Computed values

1. Ga₂Y₂Se (C2/m, no. 12): HISS calculated E_gap 0.00 eV
2. AlCl₃ (R3̄, no. 148), at 6 GPa: r2SCAN+rVV10 calculated E_gap 5.83 eV
3. AgPd₂V (P4/mmm, no. 123): hybrid DFT (HSE06) calculated E_gap 0.00 eV
4. SiSn (Pmma): vdW-DF2 calculated E_gap 0.00 eV
5. GaCdCrF₆ (P312, no. 149): hybrid DFT (HSE06) calculated E_gap 4.67 eV
6. ordered Rb₀.₅K₀.₅SbF₄ (C2, no. 5): DFT (PBEsol) calculated E_gap 4.34 eV
7. Ag₃AsS₄ (I4̄2m, no. 121): DFT (PBEsol) calculated E_gap 0.21 eV
8. CoGe₂I₆ (C2/m, no. 12): PBEsol+SOC calculated E_gap 0.00 eV
9. CsSiS₃ (P1̄, no. 2), +1.5% uniaxial strain along [100], other dimensions held: WC calculated E_gap 2.20 eV
10. CdZn4S3Te2 (R3m), at 1 GPa: DFT (PBEsol) calculated E_gap 0.34 eV
11. ordered Rb₀.₅Cs₀.₅O₃ (Cmmm, no. 65): DFT (r2SCAN) calculated E_gap 0.00 eV
12. CaCuPtSi2 (I-4m2), +2.4% biaxial strain in the (001) plane, other dimensions held: HSEsol calculated E_gap 0.00 eV
13. Mo₈Ta (I4/mmm, no. 139), at 1.5 GPa: WC calculated E_gap 0.00 eV
14. In₇N₂P₅ (R3m, no. 160): DFT (PBEsol) calculated E_gap 0.00 eV
15. Mo₅Sc (C2/m, no. 12): r2SCAN+D3(BJ) calculated E_gap 0.00 eV
16. Ga₂Se₂Te (I4₁md, no. 109), -1% uniaxial strain along [001]: hybrid DFT (HSE06) calculated E_gap 2.63 eV
17. PtMo₄ (R3̄m, no. 166): r2SCAN+SOC calculated E_gap 0.00 eV
18. C40 VSi₂ (P6₂22, no. 180), +2.4% uniaxial strain along [11-20], other dimensions held: OFR2 calculated E_gap 0.00 eV [measured: unstrained VSi2 (P6222): band gap = 0 eV (a metal, no gap)]
19. Ca2ZnO3 (Pnma): evGW0@r2SCAN calculated E_gap 5.12 eV
20. CaBiO3 (R3): DSH calculated E_gap 4.03 eV
21. MgHg2S3 (Cc): SOGGA calculated E_gap 0.60 eV
22. K2TiTeO6 (Fm-3m): LDA+U calculated E_gap 1.60 eV
23. In₃Co₂Mn (P4/mmm, no. 123): HSEsol calculated E_gap 0.00 eV
24. inverse Heusler SnRuMn₂ (F4̄3m, no. 216): TM calculated E_gap 0.00 eV